| crystal | space group | method | total magnetic moment per atom [μB/atom] |
|---|---|---|---|
| ZnMn<sub>3</sub>La<sub>2</sub>Ge<sub>4</sub> | P-4m2, tetragonal | DFT-r2SCAN | 0.0 |
| Mg<sub>2</sub>KCs<sub>2</sub>F<sub>7</sub> | I4/mmm, tetragonal | DFT-r2SCAN | 0.0 |